Simulation summary

Free holes in ordered Bi2Te2.5S0.5 [Cm] was studied in r2SCAN + spin-orbit coupling (remark: The undoped crystal's own electrons and holes change the coefficient by 10 μV/K or more up to 10¹⁹ per cm³ at 300 K, up to 10²⁰ at 600 K and up to 10²⁰ at 900 K, and the second set's often at heavier doping and lower temperature too. Those values, of which some even have their sign reversed, hang on the gap, and on giving electrons and holes the same relaxation time. r2SCAN usually makes a gap too narrow. HSE06 gives these bands a gap of 0.04 eV), where its Seebeck coefficient S at T = 600 K and doping concentration 1e+18 cm⁻³ equals -1 uV/K, its Seebeck coefficient S at T = 600 K and doping concentration 1e+19 cm⁻³ equals 43 uV/K, its Seebeck coefficient S at T = 600 K and doping concentration 1e+20 cm⁻³ equals 171 uV/K and its Seebeck coefficient S at T = 600 K and doping concentration 1e+21 cm⁻³ equals 62 uV/K. Within r2SCAN meta-GGA, Zn2InPN4 [Pmn21] (at 300 K) is found to have a cubic-to-harmonic force ratio in percent at classical thermal displacements of 14, a 4ph percentage of the scattering rate of heat-carrying modes of 4 and a percent of lattice heat conduction due to interband phonon tunneling of 1. ScZr9O20 [P1] was studied in r2SCAN meta-GGA, where its Zr–O nearest-neighbor distance equals 2.05 Å and its Sc–O nearest-neighbor distance equals 2.07 Å. Within r2SCAN meta-GGA, 4H-AlN (at 600 K) is found to have a cubic-to-harmonic force ratio in percent at classical thermal displacements of 17, a 4ph percentage of the scattering rate of heat-carrying modes of 5 and a percent of lattice heat conduction due to interband phonon tunneling of 1. Within r2SCAN meta-GGA, Sc4OsCl4 [C2/c] is found to have an rms atomic displacement of scandium per Cartesian direction at 0 K of 0.046 Å, an rms atomic displacement of osmium per Cartesian direction at 0 K of 0.028 Å and an rms atomic displacement of chlorine per Cartesian direction at 0 K of 0.056 Å. PuTe [Fm-3m] was studied in r2SCAN+rVV10, where its DOS at the Fermi level (SOC included) equals 1.00 per eV per atom. C4H6CdClN2O4P [P-1] was studied in r2SCAN+rVV10, where its centroid of the Cd-projected phonon DOS equals 114 cm⁻¹, its centroid of the C-projected phonon DOS equals 866 cm⁻¹, its centroid of the P-projected phonon DOS equals 610 cm⁻¹, its centroid of the O-projected phonon DOS equals 462 cm⁻¹, its centroid of the N-projected phonon DOS equals 723 cm⁻¹ and its centroid of the H-projected phonon DOS equals 1668 cm⁻¹. Within r2SCAN + spin-orbit coupling, Ag2GaAlTe4 [I-4] is found to have a Seebeck coefficient S_a of the undoped material at 600 K of -519 uV/K, a Seebeck coefficient S_a of the undoped material at 900 K of -292 uV/K, an undoped thermopower at 600 K with ∇T along c of -438 uV/K and an undoped thermopower at 900 K with ∇T along c of -222 uV/K. Within r2SCAN meta-GGA, Ca3SnSi2O9 [P21/c] is found to have a Si–O nearest-neighbor distance of 1.60 Å, a Sn–O nearest-neighbor distance of 2.01 Å and a Ca–O nearest-neighbor distance of 2.32 Å. TaV4W [F-43m] was studied in PBEsol + spin-orbit coupling, where its EPC constant λ equals 0.14, its percentage of the electron-phonon coupling constant λ from the three lowest branches equals 14 %, its superconducting T_c equals 0.00 K, its superconducting critical temperature T_c (anisotropic calculation) equals 0.00 K, its Sommerfeld constant γ including the electron-phonon factor (1 + λ) equals 4.5 mJ/(K² mol of formula units) and its density of states at the Fermi level for both spins equals 0.27 per eV per atom. Within PBEsol+U, SrV3(BO3)4 [P1] is found to have a maximum polar-mode LO frequency ω_LO of 1357 cm⁻¹. Within r2SCAN meta-GGA, Ca2BN2H [Pnma] (at 600 K) is found to have a median v_g (heat carriers, highest-κ direction) of 2.5 km s⁻¹ and a median lifetime of heat-carrying phonons along the direction of highest thermal conductivity of 1.3 ps.